At the HSE06 with spin-orbit coupling level, GaGeS (space group R-3m) shows an Eg,dir − Eg (HSE06+SOC) of 0.00 eV and a decrease in the HSE06 bandgap on including SOC of 0.11 eV.